Simulation summary

[r²SCAN] ZnLiPS4 (I-4, #82): density ρ = 2.57 g/cm^3, E_compound − E_competing phases = -11 meV per atom, cohesive energy (E_coh) = 3.40 eV atom⁻¹
[r2SCAN+rVV10] L21 InCu2Lu: density ρ = 10.23 g/cm^3, E_compound − E_competing phases = 39 meV per atom, cohesive energy (E_coh) = 4.22 eV atom⁻¹, density of states at the Fermi level = 0.32 per eV per atom
[r2SCAN+rVV10] MoRb2S4 (Pnma, #62): density ρ = 3.18 g/cm^3, E_compound − E_competing phases = -55 meV per atom, cohesive energy (E_coh) = 3.99 eV atom⁻¹
[r²SCAN] LiMgH3 (R3c): density ρ = 1.22 g/cm^3, E_compound − E_competing phases = 9 meV per atom, cohesive energy (E_coh) = 2.40 eV atom⁻¹
[r²SCAN] GeSi2O6 (C2/c, #15): density ρ = 2.97 g/cm^3, E_compound − E_competing phases = 42 meV per atom, cohesive energy (E_coh) = 5.94 eV atom⁻¹
[r2SCAN+U] MnRb2O4 (Pnma, #62): density ρ = 3.75 g/cm^3, E_compound − E_competing phases = -27 meV per atom
[r²SCAN] ZnLiBO3 (Cc, #9): density ρ = 3.71 g/cm^3, E_compound − E_competing phases = 11 meV per atom, cohesive energy (E_coh) = 5.20 eV atom⁻¹
[r2SCAN+U+rVV10] lepidocrocite (FeO2H) (Cmcm): density ρ = 4.23 g/cm^3, E_compound − E_competing phases = 61 meV per atom [expt.: density = 3.973 g/cm³ (γ (lepidocrocite), 298 K, X-ray density)]
[r²SCAN] L10 GaTi: density ρ = 6.33 g/cm^3, cohesive energy (E_coh) = 4.29 eV atom⁻¹, density of states at the Fermi level = 0.611 per eV per atom
[r²SCAN] Pb2Ag3K2O6 (P-31m, #162): density ρ = 6.89 g/cm^3, E_compound − E_competing phases = 43 meV per atom, cohesive energy (E_coh) = 3.43 eV atom⁻¹, density of states at the Fermi level = 0.12 per eV per atom
[r²SCAN] spinel V2CuS4: density ρ = 4.07 g/cm^3, E_compound − E_competing phases = 20 meV per atom, cohesive energy (E_coh) = 4.58 eV atom⁻¹, density of states at the Fermi level = 0.53 per eV per atom [expt.: density = 4.12 g/cm³ (spinel, X-ray density)]
[r2SCAN+rVV10] Bi2BaO6 (P-31m, #162): density ρ = 6.98 g/cm^3, E_compound − E_competing phases = 8 meV per atom, cohesive energy (E_coh) = 4.26 eV atom⁻¹
[r²SCAN] SnZnZr6 (P-6m2, #187): density ρ = 7.05 g/cm^3, E_compound − E_competing phases = 43 meV per atom, cohesive energy (E_coh) = 5.11 eV atom⁻¹, density of states at the Fermi level = 0.56 per eV per atom
[r²SCAN] Al5Ni2Nd3 (Immm, #71): density ρ = 5.29 g/cm^3, E_compound − E_competing phases = 194 meV per atom, density of states at the Fermi level = 0.62 per eV per atom
[r²SCAN] CoV2Ti2 (I4/mmm, #139): density ρ = 6.13 g/cm^3, E_compound − E_competing phases = 21 meV per atom, cohesive energy (E_coh) = 4.82 eV atom⁻¹, density of states at the Fermi level = 1.08 per eV per atom
[r²SCAN] NiAs-type BiNi: density ρ = 11.56 g/cm^3, cohesive energy (E_coh) = 3.44 eV atom⁻¹, density of states at the Fermi level = 0.63 per eV per atom
[r2SCAN+rVV10] BeNa3H5 (I4/mcm, #140): density ρ = 1.42 g/cm^3, E_compound − E_competing phases = 6 meV per atom, cohesive energy (E_coh) = 2.42 eV atom⁻¹
[r²SCAN] RhAgS2 (P2_1/m, #11): density ρ = 5.90 g/cm^3, E_compound − E_competing phases = -28 meV per atom, cohesive energy (E_coh) = 4.02 eV atom⁻¹
[r²SCAN] Mn7Fe (Fm-3m): density ρ = 6.79 g/cm^3, E_compound − E_competing phases = 59 meV per atom, cohesive energy (E_coh) = 3.35 eV atom⁻¹, density of states at the Fermi level = 0.68 per eV per atom
[r2SCAN+rVV10] cubic Li2S: density ρ = 1.67 g/cm^3, E_compound − E_competing phases = -793 meV per atom, cohesive energy (E_coh) = 3.62 eV atom⁻¹ [expt.: density = 1.66 g/cm³ (given as specific gravity), cohesive energy = 250.8 kcal/mol (antifluorite)]
[r²SCAN] Sr2Cu(SeO3)2Cl2 (P21/c): density ρ = 4.42 g/cm^3, E_compound − E_competing phases = 4 meV per atom, cohesive energy (E_coh) = 4.25 eV atom⁻¹
[r²SCAN] pyrochlore Ru2Gd2O7: density ρ = 7.79 g/cm^3, E_compound − E_competing phases = -14 meV per atom, cohesive energy (E_coh) = 6.08 eV atom⁻¹
[r2SCAN+rVV10] AgIn3Sb2Te2 (P-4m2): density ρ = 5.78 g/cm^3, E_compound − E_competing phases = 12 meV per atom, cohesive energy (E_coh) = 2.95 eV atom⁻¹
[r²SCAN] NbRuB3 (Cmcm): density ρ = 7.98 g/cm^3, E_compound − E_competing phases = -3 meV per atom, cohesive energy (E_coh) = 6.84 eV atom⁻¹, density of states at the Fermi level = 0.41 per eV per atom
[r²SCAN] HgBa5 (C2/m, #12): density ρ = 4.29 g/cm^3, cohesive energy (E_coh) = 1.99 eV atom⁻¹, density of states at the Fermi level = 0.91 per eV per atom
[r2SCAN+rVV10] Sc5SiTe5 (C2/m, #12): density ρ = 5.14 g/cm^3, E_compound − E_competing phases = 33 meV per atom, cohesive energy (E_coh) = 4.80 eV atom⁻¹, density of states at the Fermi level = 0.27 per eV per atom
[r²SCAN] In2ZnY3 (P4/mmm, #123): density ρ = 6.18 g/cm^3, E_compound − E_competing phases = 25 meV per atom, cohesive energy (E_coh) = 3.66 eV atom⁻¹, density of states at the Fermi level = 0.53 per eV per atom
[r2SCAN+U] VMnO4 (Imma, #74): density ρ = 4.46 g/cm^3, E_compound − E_competing phases = 5 meV per atom
[r²SCAN] Ag3La5 (I4/mcm, #140): density ρ = 6.84 g/cm^3, E_compound − E_competing phases = 43 meV per atom, cohesive energy (E_coh) = 3.69 eV atom⁻¹, density of states at the Fermi level = 0.93 per eV per atom
[r²SCAN] ordered K1.5Na0.5PO3F (P-3m1, #164): density ρ = 2.67 g/cm^3, E_compound − E_competing phases = -8 meV per atom, cohesive energy (E_coh) = 4.70 eV atom⁻¹
[r2SCAN+D4] VHfI6 (P-31m, #162): density ρ = 5.33 g/cm^3
[r²SCAN] RhNiAs (P4/nmm, #129): density ρ = 10.01 g/cm^3, E_compound − E_competing phases = -40 meV per atom, cohesive energy (E_coh) = 4.75 eV atom⁻¹, density of states at the Fermi level = 0.14 per eV per atom [expt.: density = 10.09 g/cm³ (zaccariniite, Cu2Sb type, synthetic, directly measured)]